Calculated properties

r2SCAN+rVV10 predicts that SrMnSb2 (P4/nmm) has a size of the Mn NMR quadrupolar coupling CQ of 9.20 MHz and a highest Mn NQR frequency of 2.76 MHz.
r²SCAN gives SrLaAg4 intermetallic (#71) a size of the La NMR quadrupolar coupling CQ of 20.9 MHz, a highest La NQR frequency of 4.48 MHz, an electric field gradient (EFG) Vzz at silver nuclei of 8.80 ×10²¹ V/m² and an asymmetry parameter η of the Ag EFG tensor of 0.09.
r²SCAN predicts that CaCoGa3 intermetallic (#62) has a size of the Co NMR quadrupolar coupling CQ of 14.8 MHz and a highest Co NQR frequency of 3.11 MHz.
r²SCAN predicts that Sr2MgZn2 intermetallic (#15) has a size of the Mg NMR quadrupolar coupling CQ of 2.28 MHz, a highest Mg NQR frequency of 0.604 MHz, an electric field gradient (EFG) Vzz at zinc nuclei of 2.07 ×10²¹ V/m², an asymmetry parameter η of the Zn EFG tensor of 0.56, a size of the Zn NMR quadrupolar coupling CQ of 6.11 MHz and a highest Zn NQR frequency of 1.74 MHz.
r²SCAN predicts that SrLaPd2In4 (Amm2) has a size of the La NMR quadrupolar coupling CQ of 49.7 MHz and a highest La NQR frequency of 10.6 MHz.
r²SCAN gives Ni2TiGe (nickel titanium germanide) (#194) a size of the Ti NMR quadrupolar coupling CQ of 17.2 MHz, a highest Ti NQR frequency of 3.68 MHz, an electric field gradient (EFG) Vzz at germanium nuclei of 12.9 ×10²¹ V/m², an asymmetry parameter η of the Ge EFG tensor of 0.00, a size of the Ge NMR quadrupolar coupling CQ of 61.4 MHz and a highest Ge NQR frequency of 10.2 MHz.
r²SCAN gives GdBi2O4At (#123) a size of the Bi NMR quadrupolar coupling CQ of 196 MHz, a highest Bi NQR frequency of 32.7 MHz, an electric field gradient (EFG) Vzz at oxygen nuclei of 6.91 ×10²¹ V/m², an asymmetry parameter η of the O EFG tensor of 0.77, a size of the O NMR quadrupolar coupling CQ of 4.28 MHz and a highest O NQR frequency of 1.17 MHz.
r²SCAN gives TaCoB3 (tantalum cobalt boride) (#63) a size of the Co NMR quadrupolar coupling CQ of 30.4 MHz and a highest Co NQR frequency of 6.43 MHz.
r²SCAN gives ZrGa2Al intermetallic (#123) a size of the Al NMR quadrupolar coupling CQ of 8.40 MHz and a highest Al NQR frequency of 2.52 MHz.
r2SCAN+rVV10 predicts that Zn2AuGaTe4 (zinc gold gallium telluride) (#121) has a size of the Ga NMR quadrupolar coupling CQ of 3.69 MHz, a highest Ga NQR frequency of 1.84 MHz, an electric field gradient (EFG) Vzz at tellurium nuclei of 17.7 ×10²¹ V/m² and an asymmetry parameter η of the Te EFG tensor of 0.25.
r²SCAN gives BaRh2BiSb (P21/m) a size of the Bi NMR quadrupolar coupling CQ of 427 MHz, a highest Bi NQR frequency of 71.2 MHz, an electric field gradient (EFG) Vzz at antimony nuclei of 8.40 ×10²¹ V/m², an asymmetry parameter η of the Sb EFG tensor of 0.71, a size of the Sb NMR quadrupolar coupling CQ of 110 MHz and a highest Sb NQR frequency of 30.6 MHz.
r²SCAN gives ZrNbSi (zirconium niobium silicide) (#62) a size of the Nb NMR quadrupolar coupling CQ of 15.0 MHz, a highest Nb NQR frequency of 2.34 MHz, an electric field gradient (EFG) Vzz at silicon nuclei of -1.59 ×10²¹ V/m² and an asymmetry parameter η of the Si EFG tensor of 0.11.
r²SCAN gives Nb2Ru5ZnB2 (niobium ruthenium zinc boride) (#127) a size of the Zn NMR quadrupolar coupling CQ of 1.29 MHz, a highest Zn NQR frequency of 0.386 MHz, an electric field gradient (EFG) Vzz at boron nuclei of 0.28 ×10²¹ V/m², an asymmetry parameter η of the B EFG tensor of 0.14, a size of the B NMR quadrupolar coupling CQ of 0.277 MHz and a highest B NQR frequency of 0.139 MHz.
r2SCAN+rVV10 predicts that RbCeGeS4 (#11) has a size of the Ge NMR quadrupolar coupling CQ of 12.2 MHz and a highest Ge NQR frequency of 2.02 MHz.
r²SCAN gives Ba2Cu2GaF12 (barium copper gallium fluoride) (#2) a size of the Cu NMR quadrupolar coupling CQ of 40.2 MHz, a highest Cu NQR frequency of 20.2 MHz, an electric field gradient (EFG) Vzz at gallium nuclei of -5.44 ×10²¹ V/m², an asymmetry parameter η of the Ga EFG tensor of 0.15, a size of the Ga NMR quadrupolar coupling CQ of 22.5 MHz and a highest Ga NQR frequency of 11.3 MHz.
r2SCAN+rVV10 gives Cs2La6N2Te7 (#12) a size of the N NMR quadrupolar coupling CQ of 0.802 MHz and a highest N NQR frequency of 0.733 MHz.